{"compound": "Ru", "space_group": "P63/mmc", "system": "step along [-12-10] on the (10-10) surface, unreconstructed, one layer high", "method": "PBEsol", "remark": "not checked against measurements; not resolved from the numerical error", "step-step repulsion strength A (energy per length A/w² at step spacing w) [meV Å]": 426}
{"compound": "gaseous TiCl(OH)2⁻", "system": "triplet, anion of: chlorodihydroxotitanium", "method": "ωB97X-D3(BJ)", "remark": "a ground state's spin is unsure", "minimum hydroxo ligand spin population (Hirshfeld)": 0.02, "max. Hirshfeld spin on one OH ligand": 0.04}
{"compound": "WC", "space_group": "P-6m2", "system": "Cu migration by the vacancy mechanism, on C's site, paired with a vacancy of C", "method": "RPBE on r²SCAN geometries", "remark": "not checked against measurements; activation energies built on it missed their lab check", "migration barrier within the (001) plane [eV]": 2.50, "upper bound on the migration barrier for three-dimensional diffusion [eV]": 4.98, "E_saddle,max (solute hops) − E_min (solute–vacancy pair) [eV]": 0.59}
{"compound": "amorphous In-Ga-Zn-O (In:Ga:Zn = 3:1:2)", "system": "Zn atom (bonded to 4 O; 2.95 Å from the defect) at an O vacancy holding two H (charge 0; as two H on metals; the missing O was bonded to 2 In and 1 Ga; nearest metals In at 1.8 Å, Ga at 2.1 Å, In at 2.4 Å, Ga at 3.1 Å and Zn at 3.4 Å)", "method": "r²SCAN", "remark": "such values missed their lab check; a learned potential made the glass; includes a lasting rearrangement of the glass", "⁶⁷Zn NQCC (C_Q) [MHz]": 27.0, "EFG tensor asymmetry": 0.89}
{"compound": "hcp Hf", "space_group": "P6_3/mmc", "system": "structure optimized with r2SCAN", "method": "r²SCAN + spin-orbit coupling + Boltzmann transport with a constant mean free path", "remark": "not checked against measurements", "relative resistivity change in a transverse magnetic field (orbital effect, averaged over three axes, B times mean free path of 100 T nm) [%]": 0.59, "relative resistivity change in a transverse magnetic field (orbital effect, averaged over three axes, B times mean free path of 1000 T nm) [%]": 22, "longitudinal orbital MR (three-axis average, field × mean free path = 100 T nm) [%]": 0.047, "longitudinal orbital MR (three-axis average, field × mean free path = 1000 T nm) [%]": 1.2}
{"compound": "Mg2Rh", "space_group": "I4/mmm", "system": "single-crystalline, specularity parameter p = 0, average over crystal orientations", "method": "RPBE + a Boltzmann size-effect model", "remark": "not checked against measurements; its bulk resistivity comes from a calculation that missed its lab check", "thin-film resistivity at 295 K and 5 nm thickness [micro-ohm cm]": 19.0, "thin-film resistivity at 295 K and 10 nm thickness [micro-ohm cm]": 13.3, "thin-film resistivity at 295 K and 20 nm thickness [micro-ohm cm]": 10.1, "thin-film resistivity at 295 K and 50 nm thickness [micro-ohm cm]": 8.03}
{"compound": "SiI2N(C(CH3)(NCH(CH3)2))(CH(CH3)2)* → iPr-amd* + SiI2* on the Ni-terminated δ-Ni2Si(100) surface (axes b < a < c)", "system": "iPr-amd: N,N'-diisopropylacetamidinate", "method": "harmonic transition-state theory on r²SCAN+rVV10//rev-vdW-DF2", "remark": "the same calculation in rev-vdW-DF2 missed its lab check on barriers; a bond is so stretched that an adsorbate may be little more than its pieces", "log10 of the site-normalized backward rate constant in s⁻¹ at unit coverages, 300 °C": 1.8}
{"compound": "gaseous pentaethoxotantalum (Ta(OEt)5)", "system": "Ta atom (bonded to 5 O), gas phase, single molecule", "method": "HSE06 ΔSCF on r²SCAN+rVV10 geometries", "remark": "its lab check passed, but lacked some of these elements; its calibration, in a metal, may not carry over; less sure for a transition metal in a compound", "Ta 4f7/2 core-electron binding energy (CEBE) relative to vacuum after calibration to a single measured line [eV]": 31.23}
{"compound": "the gas-phase reaction [InH2Me]2 → 2 InH2Me", "method": "a collision-limit estimate on CCSD(T)//PBE0-D3(BJ)", "remark": "not checked against measurements", "log10 k_∞ (s⁻¹), upper bound, 200 °C": 7.5, "log10 k_∞ (s⁻¹), upper bound, 300 °C": 9.4, "log10 k_∞ (s⁻¹), upper bound, 400 °C": 10.8}
{"compound": "amorphous InGaZnO4 quenched at 270 K/ps", "system": "O atom (bonded to 1 In, 1 Ga and 1 Zn; 2.85 Å from the defect) at an O vacancy holding one H (charge +1; as H on metal; the missing O was bonded to 2 In and 2 Zn; nearest metals Zn at 1.7 Å, Zn at 2.0 Å, In at 2.1 Å, In at 3.0 Å and In at 3.5 Å)", "method": "r²SCAN", "remark": "not checked against measurements; a learned potential made the glass; without the cell's charged background, about 0.2 eV higher per unit of positive charge; with the core hole its sign may differ", "O 1s binding energy shift without final-state effects, relative to the O average in the defect-free film [eV]": -0.22, "initial-state chemical shift of the O 1s XPS binding energy from the same atom's defect-free value [eV]": -0.05}
{"compound": "InN", "space_group": "P6_3mc", "system": "S substituting for N at the I1 intrinsic stacking fault on (0001), charge state +1", "method": "r²SCAN", "Q_Bader(S), site nearest the fault plane [e]": -1.05, "nearest-neighbour distance of S at the site closest to the fault plane [Å]": 2.493, "sulfur Bader net charge away from the fault (bulk-like site) [e]": -1.06, "shortest interatomic distance to S at a site far from the fault [Å]": 2.491}
{"compound": "α-Al2O3", "space_group": "R-3c", "system": "nearest-neighbor Va_Al–Si_Al pair, charge 0, spin 1, about C1 symmetry, nucleus: Al with 6 O at 1.80 to 2.07 Å, 1.94 Å from the atom with the most spin, mean of 2 alike", "method": "HSE06", "remark": "the isotropic part lacks core polarization", "²⁷Al isotropic hyperfine coupling constant [MHz]": -7.93, "axial hyperfine coupling constant b of ²⁷Al with A∥ = a + 2b [MHz]": 0.68}
{"compound": "amorphous In-Ga-Zn oxide (In:Ga:Zn = 1:3:2)", "system": "O atom (bonded to 2 Ga and 1 Zn; 3.30 Å from the defect) at interstitial H (charge -1; as a hydroxyl; nearest metals Ga at 2.4 Å, Ga at 2.4 Å, In at 2.6 Å, In at 2.6 Å and Ga at 3.0 Å)", "method": "LAK on r²SCAN geometries", "remark": "such values missed their lab check; a learned potential made the glass; it may ionize in a larger cell; metals trap two of the electrons, and in HSE06 such forms are almost never as stable as charge +1", "nuclear quadrupole coupling constant C_Q of ¹⁷O [MHz]": 3.85}
{"compound": "amorphous SiO2 with 4.1 OH per nm²", "system": "reaction O-H* + BCl3 → O-BCl2* + HCl (first ligand exchange), 1.45 nm² cell", "method": "ωB97M-V//r²SCAN+rVV10", "remark": "not checked against measurements; one patch of a glass that a learned potential made", "adsorption energy prior to reaction, negative for binding [eV]": -0.80, "E_rxn (separated products vs. separated reactants) [eV]": -0.54, "reaction energy from separated reactants to separated products, best site found [eV]": -0.72, "energy of reaction from isolated reactants to adsorbed products, before any product desorbs [eV]": -0.87, "energy required to desorb the gaseous product [eV]": 0.34}
{"compound": "gaseous silicon tetrabromide (SiBr4)", "system": "Br atom (bonded to Si; one of 4 alike), gas phase, single molecule", "method": "HSE06 ΔSCF on r²SCAN+rVV10 geometries", "Br 3d5/2 core-electron binding energy (CEBE) relative to vacuum after calibration to a single measured line [eV]": 76.55, "Br 3d5/2 core-electron binding energy shift (ΔCEBE) relative to Br bound to H in an isolated HBr molecule [eV]": -0.81}
{"compound": "bond-breaking step that turns adsorbed CH3C(CH3)N into adsorbed CH3C(CH2)N plus hydrogen adatom on Ni/Si-terminated NiSi(111)", "method": "r²SCAN+rVV10//rev-vdW-DF2", "remark": "not checked against measurements", "reaction energy at infinite separation of the adsorbed species [eV]": -0.60}
{"compound": "Zr(CH3NCH2)(N(CH3)2)2Cp adsorbed on Si-terminated ZrSi2(021) (axes c < a < b)", "method": "rev-vdW-DF2", "net Bader charge of the adsorbate [e]": -1.07, "work-function difference between the surface with and without the adsorbate, one adsorbate per 1.53 nm² [eV]": -1.51, "largest harmonic frequency of the adsorbed species [cm^-1]": 3163}
{"compound": "gas-phase ion-pair formation e⁻ + InH(NEt2) → InH⁻ + NEt2⁺ (rearranged) + e⁻", "method": "r²SCAN-D4//ωB97X-D3(BJ)", "remark": "not checked against measurements", "thermodynamic threshold energy at 0 K [eV]": 5.89}
{"compound": "the gas-phase reaction AlH2F → AlH + HF", "method": "r²SCAN+rVV10//PBE0-D3(BJ)", "remark": "the same calculation in ωB97M-V missed its lab check on main-group barriers; the saddle lies below the separated products", "enthalpy barrier at 298 K for one step [kJ/mol]": 320.8}
{"compound": "reaction Ti(CH3CH(CH3)O)4* → Ti(CH3CH(CH3)O)3(CH3C(CH3)O)* + H* on Si-terminated C54-TiSi2(111)", "method": "RPBE//rev-vdW-DF2", "remark": "DFT didn't follow the whole path", "transition-state energy relative to the gas-phase reactant [eV]": 1.95}
{"compound": "gaseous AlCl2(dmae)⁻", "system": "doublet, anion of: dichloro(2-dimethylaminoethoxo)aluminium", "method": "ωB97X-D3(BJ)", "remark": "the ion is at best metastable", "maximum Hirshfeld spin population on a single Cl atom": 0.10, "Hirshfeld spin population on the 2-dimethylaminoethoxo ligand": 0.18}
{"compound": "amorphous In-Ga-Zn oxide (In:Ga:Zn = 5:1:6)", "system": "In atom (bonded to 5 O and 1 H; to 6 O without the defect; 2.30 Å from the defect) at an O vacancy holding one H (charge +1; as H on metal; the missing O was bonded to 4 In; nearest metals In at 1.9 Å, In at 2.3 Å, In at 2.3 Å, In at 2.4 Å and In at 3.8 Å)", "method": "r²SCAN", "remark": "not checked against measurements; a learned potential made the glass; without the cell's charged background, about 0.2 eV higher per unit of positive charge; with the core hole its sign may differ", "In 1s binding energy shift without final-state effects, relative to the In average in the defect-free film [eV]": 0.34, "initial-state chemical shift of the In 1s XPS binding energy from the same atom's defect-free value [eV]": 0.27}
{"compound": "Cl-covered Cu(111) at a coverage of 4.6 Cl atoms/nm², starting from the clean surface", "system": "removal of one surface atom as Cu(g), 0.66 nm² surface cell", "method": "RPBE//r²SCAN+rVV10", "remark": "not checked against measurements; an upper bound", "energy required for removal at the least strongly held site found, any ligands being taken from the surface [eV]": 3.25}
{"compound": "MoSi2", "space_group": "I4/mmm", "system": "interstitial Mo", "method": "r²SCAN", "remark": "a host atom left its site as it relaxed", "ΔV_rel, 225-site supercell [Å3]": 28.3, "distance from the point-defect atom to the closest silicon atom [Å]": 2.36}